[r²SCAN+U] Cu2VO3(PO4) (Cm): volume = 12 Å³ per atom
[r2SCAN] monoclinic Al₇GaN₈ (Cm, monoclinic): elastic constant (C11) = 391 GPa, elastic constant (C12) = 103 GPa, elastic constant (C13) = 103 GPa, elastic constant (C22) = 401 GPa, elastic constant (C23) = 138 GPa, elastic constant (C33) = 402 GPa
[r2SCAN] Eu2Zn2As3 (C2/m): elastic constant (C11) = 111 GPa, elastic constant (C12) = 24.3 GPa, elastic constant (C13) = 34.2 GPa, elastic constant (C22) = 116 GPa, elastic constant (C23) = 48.1 GPa, elastic constant (C33) = 89.9 GPa
[r²SCAN+rVV10] rhombohedral PaAcPb₂S₆ (R3, rhombohedral): nearest neighbours (Pa–S) = 2.64 Å, nearest neighbours (Pb–S) = 2.89 Å, nearest neighbours (Ac–S) = 2.92 Å
[r2SCAN] orthorhombic Pt₃Ba₂Si₅ (Ibam, orthorhombic): nearest neighbours (Pt–Si) = 2.46 Å, nearest neighbours (Ba–Si) = 3.30 Å
[r²SCAN+rVV10] tetragonal Ba₁₀Sb₄O₃ (I4/mmm, tetragonal): states at the Fermi level = 0.42 per eV per atom
[r²SCAN+U+rVV10] tetragonal MnTlLiBr₄ (I4̄, tetragonal): sizes of spin moments (with spin-orbit coupling, Mn) = 4.47 μB
[r²SCAN+rVV10] monoclinic TcI₃Cl (C2/m, monoclinic): volume = 32 Å³ per atom